First-principles data

Zr₂Zn₃Al (Pmm2) / RPBE / adsorption energy of atomic nitrogen at the GGA-RPBE level: -1.72 eV
CsLaMnSe₃ (Cmcm), (010) facet, slab: large / RPBE / adsorption energy of atomic nitrogen at the GGA-RPBE level: 1.98 eV
TiGaSi (Cmcm), (010) facet / RPBE / adsorption energy of atomic nitrogen at the GGA-RPBE level: -0.65 eV
SrInAs (Pnma) / RPBE / adsorption energy of atomic nitrogen at the GGA-RPBE level: 1.22 eV